scalar-relativistic CCSD(T) predicts that a single gas-phase pair of neutral Ni and Pt atoms (lowest electronic state found, relative to the separated-atom limit) (remark: not checked against measurements; lacks spin-orbit coupling, which matters here) has an energy relative to the separated atoms at R = 1 Å of 154.8 eV, an energy relative to the separated atoms at R = 1.1 Å of 94.82 eV, an energy relative to the separated atoms at R = 1.2 Å of 58.21 eV, an energy relative to the separated atoms at R = 1.3 Å of 35.52 eV, an energy relative to the separated atoms at R = 1.4 Å of 21.23 eV and an energy relative to the separated atoms at R = 1.6 Å of 6.152 eV.